DFT results

Compound; Symmetry; Functional; Result; experimental value
Ti3Se3SCl4; P1; HSEsol; average volume per atom 23.7 Å³/atom; -
stannite Cu2ZnGeS4; I-42m; DD-r2SCANH with spin-orbit coupling; calculated energy band gap 1.60 eV; band gap 2.25 eV (stannite, 300 K, direct)